Calculated properties

Calculations on LuOs2Si2 (lutetium osmium silicide) (space group I4/mmm) with r2SCAN yield a Lu 5d contribution to N(E_F) in states per eV per Lu atom of 0.59, a Lu 4f contribution to N(E_F) in states per eV per Lu atom of 0.003, an Os 5d contribution to N(E_F) in states per eV per Os atom of 0.73 and a Si 3p contribution to N(E_F) in states per eV per Si atom of 0.14.
With r2SCAN, we obtain for Ir3PtB3 (iridium platinum boride) (space group R-3) an Ir 5d contribution to N(E_F) in states per eV per Ir atom of 0.33, a Pt 5d contribution to N(E_F) in states per eV per Pt atom of 0.17 and a B 2p contribution to N(E_F) in states per eV per B atom of 0.12.
With r2SCAN, we obtain for Hf2Ti4In3 (space group C2/m) a Hf 5d contribution to N(E_F) in states per eV per Hf atom of 0.48, a Ti 3d contribution to N(E_F) in states per eV per Ti atom of 0.66, an In 5s contribution to N(E_F) in states per eV per In atom of 0.010 and an In 5p contribution to N(E_F) in states per eV per In atom of 0.15.
With r²SCAN+rVV10, we obtain for CuTeSe2 (space group Cm) a Cu 3d contribution to N(E_F) in states per eV per Cu atom of 0.21, a Te 5s contribution to N(E_F) in states per eV per Te atom of 0.007, a Te 5p contribution to N(E_F) in states per eV per Te atom of 0.25 and a Se 4p contribution to N(E_F) in states per eV per Se atom of 0.31.
With r2SCAN, we obtain for ZrMn6Ga2Sn4 (space group P6/mmm) a Zr 4d contribution to N(E_F) in states per eV per Zr atom of 0.87, a Mn 3d contribution to N(E_F) in states per eV per Mn atom of 0.59, a Ga 4s contribution to N(E_F) in states per eV per Ga atom of 0.044, a Ga 4p contribution to N(E_F) in states per eV per Ga atom of 0.58, a Sn 5s contribution to N(E_F) in states per eV per Sn atom of 0.050 and a Sn 5p contribution to N(E_F) in states per eV per Sn atom of 0.21.
Calculations on MgRh4Zn2Sn (space group P4/mmm) with r2SCAN yield a Rh 4d contribution to N(E_F) in states per eV per Rh atom of 0.44, a Zn 3d contribution to N(E_F) in states per eV per Zn atom of 0.011, a Sn 5s contribution to N(E_F) in states per eV per Sn atom of 0.028 and a Sn 5p contribution to N(E_F) in states per eV per Sn atom of 0.17.
With r2SCAN, we obtain for intermetallic Ba2PtAu6Zn (space group C2/m) a Ba 5d contribution to N(E_F) in states per eV per Ba atom of 0.48, a Pt 5d contribution to N(E_F) in states per eV per Pt atom of 0.36, an Au 5d contribution to N(E_F) in states per eV per Au atom of 0.087 and a Zn 3d contribution to N(E_F) in states per eV per Zn atom of 0.010.
With r2SCAN, we obtain for SrAuZn (space group C2/m) a Sr 4d contribution to N(E_F) in states per eV per Sr atom of 0.61, an Au 5d contribution to N(E_F) in states per eV per Au atom of 0.048 and a Zn 3d contribution to N(E_F) in states per eV per Zn atom of 0.005.